r2SCAN meta-GGA predicts that the (110) ScSi surface (Pnma) has a work function of 3.79 eV.